r²SCAN predicts that interstitial Ga (Ga_i) diffusion in cubic HfC (Fm-3m, #225) has a net atomic charge of Ga from Bader analysis, lowest-energy state of 0.72 e, a m_Ga, lowest-energy state of 0 μB, a relaxation volume Ω_rel of the lowest-energy state of 19.4 Å³, a d_min(Ga-C) in the lowest-energy configuration of 2.01 Å and a d_min(Ga-Hf) in the lowest-energy configuration of 2.36 Å. r²SCAN gives an O atom (neighbours Ga at 1.78 Å (which has 3 O), Ga at 1.85 Å (4 O); H at 2.20 Å; 2.04 Å from the defect) at an O vacancy with one H 3.7 Å away (charge 0; as H on metal; the missing O was bonded to 3 Ga; the metals nearest to the vacant site are Ga at 1.5 Å, Zn at 2.1 Å, Ga at 2.6 Å, Ga at 3.1 Å and In at 4.0 Å) in amorphous In-Ga-Zn oxide (In:Ga:Zn = 1:4:1) (remark: a learned potential made the glass; this form is never the stable one in HSE06) a spin-up minus spin-down s-electron count in the atomic PAW sphere of 0.003 electrons and a spin-up minus spin-down p occupancy of the atom's PAW sphere of 0.089 electrons. r²SCAN gives vacancy-assisted Na migration in cubic RhAl (Pm-3m, #221) (on Al's site, paired with a vacancy of Al) (remark: not checked against measurements; an upper bound; activation energies built on it missed their lab check) a 3D migration barrier of 2.14 eV and a highest saddle-point energy for solute jumps, relative to the most stable solute–vacancy pair of 1.63 eV. r²SCAN-D4//ωB97X-D3(BJ) predicts that the pre-reaction complex of the gas-phase protolysis RhF6 + (CH3)3CNH2 → Rh((CH3)3CNH)F5 + HF (quartet) (remark: not checked against measurements) has an enthalpy relative to the separated reactants at 298 K of -158.4 kJ/mol.